Calculated properties

Compound & Space group & Theory & Total magnetic moment per atom [μ_B/atom] \\
\hline
RbKPuBr6 & P-31c & r2SCAN+rVV10 & 0.44 \\